When RuAl4Ni5 (space group P3m1) (on the lattice of RuCo4Ni5) is calculated with PBEsol, the ⟨dNN⟩ is 2.401 angstrom and the ⟨d⟩ from the Al site to its 12 NNs is 2.528 angstrom.
We ran N12 on V10Ru (space group C2/m, no. 12) and found that its mean density of states in a window of roughly ±0.4 eV centred on EF is 1.347 states/eV per atom.